Computed values

a-Si3N4 with 4.3 NH2/nm² and 4.3 NH/nm², reaction N-H* + HfCp(NMe2)3 → N-Hf(C5H5)(NMe2)2* + HNMe2 (HfCp(NMe2)3 = (cyclopentadienyl)tris(dimethylamido)hafnium) at a full inhibitor layer of benzenethiol (bound by PhSH + NH2* → C6H5S* + NH3; 3.4 per nm²), less one molecule per cell,, 1.16 nm² of surface per supercell by r2SCAN+rVV10 (remark: one patch of a glass that a learned potential made; the slab has a lower form) -> Bader charge of the reacting H atom at the transition state 0.48 e, Bader charge of the reacting Hf atom at the transition state 2.40 e